{"compound": "CaIrO3-type MgGeO3", "system": "under biaxial strain of -0.5% in the (001) plane", "method": "PBEsol", "conduction-band effective mass [m_0]": 0.28}
{"compound": "BaSr3O8", "space_group": "Pmm2", "system": "+2.25% shear strain between [001] and [100]", "method": "TASK", "strong-absorption edge at α = 10 × 10⁴ cm⁻¹ [eV]": 7.737, "optical reflectance for 589 nm light [%]": 5.281, "optical constant n at 589 nm": 1.597, "absorption index k at 589 nm": 0.000, "optical constant n at 193 nm": 1.741, "absorption index k at 193 nm": 0.008}